Formula  Symmetry  System  Theory  Remark  Result
adlayer of RuCp on Ru/Si-terminated CsCl-type RuSi(110)  -  slab cell with a surface area of 1.7 nm²  rev-vdW-DF2  -  work function (4.1 per nm²) 3.63 eV; mean Bader charge per adsorbate (4.1 per nm²) -0.19 e
niobium metal  Im-3m, No. 229  free-standing (110) slab, 0.7 nm thick,, thickness of 3 atomic planes  PBEsol on rescaled r²SCAN geometries  this method missed its lab check on elements' work functions  work function 4.67 eV
Al1 Pt1  P2$_{1}$3, No. 198  freestanding nanowire (growth direction [111], diameter 0.59 nm), Al$_{8}$Pt$_{8}$ per period, 16 atoms in total  RPBE on rescaled r²SCAN geometries  this method missed its lab check on elements' work functions; partly reconstructed from the ideal cut  work function 4.32 eV
nickel monoaluminide  Pm-3m, No. 221  free-standing (111) slab, 1.07 nm thick,, ordered array of 7.1 chlorine adatoms per nm² on the upper face of 13 atomic layers ending in aluminum on both sides  RPBE on rescaled r²SCAN geometries  this method missed its lab check on elements' work functions  work function (mean of the top and bottom faces) 5.29 eV
Ir  Fm-3m  free-standing 1.16 nm thick (100) film, 6 atomic layers, with 6.7 F atoms/nm² adsorbed in an ordered layer on the top face  PBEsol on rescaled r²SCAN geometries  this method missed its lab check on elements' work functions  work function (mean of the top and bottom faces) 5.97 eV
CoSi2  Fm-3m  free-standing 1.84 nm thick (111) film, 18 atomic layers, both faces Si-terminated and cut 0.77 Å above the next Co layer, with 8.2 O atoms/nm² adsorbed in an ordered layer on the top face  RPBE on rescaled r²SCAN geometries  this method missed its lab check on elements' work functions  work function (mean of the top and bottom faces) 5.91 eV
CN* on Al/Sc-terminated Al$_{3}$Sc(111)  -  slab cell with a surface area of 1.16 nm²  rev-vdW-DF2  the surface itself rearranges; at best metastable in rev-vdW-DF2; may be far too high, as forms that rebuild the surface were set aside  work function (10.3 per nm²) 6.33 eV
one Pb atom on freestanding single-layer graphene hosting a DV(555-777) defect  -  adatom binding site, substrate supercell of 70 atoms  r²SCAN+rVV10  -  work function (on the atom's side) 3.61 eV
(10-15) face of ruthenium bearing a layer of surface-bound Me-amd  -  1.69 nm² cell, Me-amd: N,N'-dimethylacetamidinate  rev-vdW-DF2  -  work function (2.4 per nm²) 2.95 eV; mean Bader charge per adsorbate (2.4 per nm²) -0.43 e; work function (3.0 per nm²) 2.63 eV; mean Bader charge per adsorbate (3.0 per nm²) -0.46 e; work function (3.5 per nm²) 2.54 eV; mean Bader charge per adsorbate (3.5 per nm²) -0.48 e
Ag  Fm-3m  free-standing 3.08 nm thick (100) film, 15 atomic layers  PBEsol on rescaled r²SCAN geometries  this method missed its lab check on elements' work functions  work function 4.38 eV
adlayer of EtCp on Mo(110)  -  slab cell with a surface area of 1.12 nm²  rev-vdW-DF2  -  work function (0.9 per nm²) 4.06 eV; mean Bader charge per adsorbate (0.9 per nm²) -0.98 e; work function (1.8 per nm²) 3.47 eV; mean Bader charge per adsorbate (1.8 per nm²) -1.08 e; work function (2.7 per nm²) 3.43 eV; mean Bader charge per adsorbate (2.7 per nm²) -1.18 e
an adlayer of (CH3)3CN on Mo/Si-terminated tetragonal MoSi2(110)  -  1.61 nm² cell  rev-vdW-DF2  a forced packing, past saturation  work function (3.7 per nm²) 3.00 eV; mean Bader charge per adsorbate (3.7 per nm²) -1.40 e
pseudomorphic Ir/Pd(111)  -  1-monolayer film  r²SCAN+rVV10  the slab's magnetism may be an artefact  work function 5.78 eV; shortest distance from the first layer to substrate Pd 2.71 Å; Bader charge per atom of the first layer -0.05 e; magnitude of the top layer's Hirshfeld spin moment per atom 0.99 μB; top layer's d-band centre relative to the Fermi level -1.92 eV
NH* on Al/Co-terminated CoAl(110)  -  slab cell with a surface area of 0.91 nm²  rev-vdW-DF2  the surface itself rearranges  work function (13.2 per nm²) 2.85 eV; mean Bader charge per adsorbate (13.2 per nm²) -1.17 e
pseudomorphic Ag on monolayer WSe2  -  2 monolayers  r²SCAN+rVV10  -  work function 4.28 eV; shortest distance from the first layer to substrate Se 2.70 Å; Bader charge per atom of the first layer 0.06 e; magnitude of the top layer's Hirshfeld spin moment per atom 0.00 μB; top layer's d-band centre relative to the Fermi level -4.16 eV
layer of F adatoms on the (110) surface of IrAl with mixed Al-Ir termination  -  slab cell with a surface area of 1.02 nm²  rev-vdW-DF2  -  work function (1.0 per nm²) 5.75 eV; mean Bader charge per adsorbate (1.0 per nm²) -0.88 e
an adlayer of atomic F on Co(0001)  -  0.85 nm² cell  rev-vdW-DF2  -  work function (9.4 per nm²) 6.51 eV; mean Bader charge per adsorbate (9.4 per nm²) -0.65 e; work function (11.8 per nm²) 6.91 eV; mean Bader charge per adsorbate (11.8 per nm²) -0.63 e; work function (14.1 per nm²) 7.17 eV; mean Bader charge per adsorbate (14.1 per nm²) -0.61 e
pseudomorphic Re on clean Ta-terminated θ-TaN(0001)  -  1-monolayer film  r²SCAN+rVV10  the slab's magnetism may be an artefact  work function 4.66 eV; shortest distance from the first layer to substrate Ta 2.53 Å; Bader charge per atom of the first layer -0.52 e; magnitude of the top layer's Hirshfeld spin moment per atom 0.00 μB; top layer's d-band centre relative to the Fermi level -0.61 eV
one W atom on free-standing monolayer graphene with three missing atoms forming a trivacancy  -  adatom binding site, substrate supercell of 69 atoms  r²SCAN+rVV10  -  work function (on the atom's side) 4.82 eV
an adlayer of Cp on Si-terminated ZrSi2(021) (axes c < a < b)  -  1.53 nm² cell  rev-vdW-DF2  at best metastable in rev-vdW-DF2; a forced packing, past saturation  work function (6.6 per nm²) 3.99 eV; mean Bader charge per adsorbate (6.6 per nm²) -0.63 e
CH$_{3}$CH(CH$_{3}$)O* on N/Ti-terminated TiN(100)  -  slab cell with a surface area of 1.07 nm²  rev-vdW-DF2  -  work function (5.6 per nm²) 3.19 eV; mean Bader charge per adsorbate (5.6 per nm²) -0.54 e; work function (6.5 per nm²) 3.19 eV; mean Bader charge per adsorbate (6.5 per nm²) -0.53 e
Ta  Im-3m  free-standing 2.98 nm thick (100) film, 18 atomic layers  r2SCAN  this method missed its lab check on elements' work functions  work function 3.78 eV
initially clean Al(110) after adsorption of 1.1 F atoms per nm²  -  0.90 nm² slab cell  rev-vdW-DF2//r²SCAN+rVV10  r2SCAN+rVV10 missed its lab check on level shifts  work function 4.75 eV; change in work function from the unmodified surface 0.49 eV
an adlayer of CH3C on Ni-terminated δ-Ni2Si(100) (axes b < a < c)  -  1.05 nm² cell  rev-vdW-DF2  lies above a mixture of thinner and denser layers in rev-vdW-DF2  work function (3.8 per nm²) 3.71 eV; mean Bader charge per adsorbate (3.8 per nm²) -1.00 e; work function (6.7 per nm²) 3.82 eV; mean Bader charge per adsorbate (6.7 per nm²) -0.87 e
pseudomorphic Au/Ru(0001)  -  1-monolayer film  r²SCAN+rVV10  -  work function 5.11 eV; shortest distance from the first layer to substrate Ru 2.90 Å; Bader charge per atom of the first layer -0.12 e; magnitude of the top layer's Hirshfeld spin moment per atom 0.00 μB; top layer's d-band centre relative to the Fermi level -4.22 eV
pseudomorphic Pt on bare θ-TaN(0001), ending in Ta  -  1 monolayer  r²SCAN+rVV10  the slab's magnetism may be an artefact  work function 4.36 eV; shortest distance from the first layer to substrate Ta 2.68 Å; Bader charge per atom of the first layer -0.62 e; magnitude of the top layer's Hirshfeld spin moment per atom 0.00 μB; top layer's d-band centre relative to the Fermi level -3.09 eV
an adlayer of TiCp on Al-terminated Al3Ti(110)  -  1.87 nm² cell  rev-vdW-DF2  -  work function (2.7 per nm²) 3.85 eV; mean Bader charge per adsorbate (2.7 per nm²) 0.38 e; work function (3.2 per nm²) 3.85 eV; mean Bader charge per adsorbate (3.2 per nm²) 0.36 e
initially bare Cu(110), after adsorbing 11.2 N per nm²  -  0.72 nm² cell  RPBE//r²SCAN+rVV10  a rebuilt layer, which a real surface needn't reach; r2SCAN+rVV10 missed its lab check on level shifts  work function 4.53 eV; change in work function from the unmodified surface 0.24 eV
1H-NbS$_{2}$ monolayer, free-standing, with one top-side S point vacancy and one Ir atom  -  relaxed adsorption geometry, approach from above, periodic sheet of 47 atoms  rev-vdW-DF2  -  work function (on the atom's side) 6.08 eV
tungsten silicide  I4/mmm, No. 139  free-standing (110) slab, 0.23 nm thick,, 1-atomic-layer slab  RPBE on rescaled r²SCAN geometries  this method missed its lab check on elements' work functions  work function 4.66 eV
initially clean Rh(111) after adsorption of 8.0 H atoms per nm²  -  0.75 nm² slab cell  rev-vdW-DF2//r²SCAN+rVV10  its electronic state is in doubt; r2SCAN+rVV10 missed its lab check on level shifts; r2SCAN+rVV10's magnetism here may be an artefact  work function 5.47 eV; change in work function from the unmodified surface 0.02 eV
H adlayer on the Al-terminated Al$_{3}$Ta(110) surface  -  slab cell with a surface area of 1.4 nm²  rev-vdW-DF2  lies above a mixture of thinner and denser layers in rev-vdW-DF2  work function (4.3 per nm²) 3.99 eV; mean Bader charge per adsorbate (4.3 per nm²) -0.74 e